Simulation summary

Formula  System  Functional  Remark  Quadrupole coupling C_Q of ⁷¹Ga [MHz]
amorphous InGaZnO4 of low density (4.75 g/cm³)  Ga atom (bonded to 4 O; 2.29 Å from the defect) at an O vacancy (charge +2; the missing O was bonded to 2 In and 1 Ga; nearest metals In at 2.2 Å, Ga at 2.3 Å, Zn at 2.8 Å and In at 3.3 Å)  HSE06 on r2SCAN geometries  such values missed their lab check; a learned potential made the glass; includes a lasting rearrangement of the glass  26.2